[r²SCAN] orthorhombic Ag2AuIrS4 in Pbam: net spin moment = 0.0 Bohr magnetons per atom
[r²SCAN] CaLa2C6 in P21/c: net spin moment = 0.0 Bohr magnetons per atom